- Sr3MgTa2O9 (strontium magnesium tantalate) in P-3m1, No. 164: r2SCAN + spin-orbit coupling valence-band spin-splitting energy 0.00 meV, spin-splitting parameter α of the valence band 0.00 eV Å, conduction-band spin-orbit splitting ΔSO 0.34 eV, spin-orbit-induced spin splitting in the conduction band 0.00 meV, conduction-band spin-splitting coefficient α 0.00 eV Å
- HfP2O6F2 in P-3m1, No. 164: r2SCAN + spin-orbit coupling valence-band spin-splitting energy 0.00 meV, spin-splitting parameter α of the valence band 0.00 eV Å, spin-orbit-induced spin splitting in the conduction band 0.00 meV, conduction-band spin-splitting coefficient α 0.00 eV Å
- Ba2ThBe2As4 in C2/m, No. 12: r2SCAN + spin-orbit coupling valence-band spin-splitting energy 0.00 meV, spin-splitting parameter α of the valence band 0.00 eV Å, spin-orbit-induced spin splitting in the conduction band 0.00 meV, conduction-band spin-splitting coefficient α 0.00 eV Å
- Ag2ZnO2 in P4_32_12, No. 96: r2SCAN + spin-orbit coupling valence-band spin-splitting energy 0.00 meV, spin-orbit-induced spin splitting in the conduction band 0.00 meV